{"compound": "5-layer stack of BN in Ab Ca Ab Bc Cb stacking", "system": "site order: bottom to top, uppercase = anion", "method": "r²SCAN+rVV10", "remark": "not checked against measurements", "areal binding energy per interlayer interface [meV/Å²]": 21.48, "out-of-plane potential difference (top minus bottom, in vacuum) [mV]": 128.6, "P_2D (out of plane, positive upward) [pC/m]": 1.139}
{"compound": "a 5-layer stack of WSe2 in AbA BcB CbC AcA CbC stacking", "system": "sites lettered from the bottom, anions in capitals", "method": "r²SCAN+rVV10", "remark": "not checked against measurements", "areal binding energy per interlayer interface [meV/Å²]": 22.04, "out-of-plane potential difference (top minus bottom, in vacuum) [mV]": -47.2, "P_2D (out of plane, positive upward) [pC/m]": -0.418}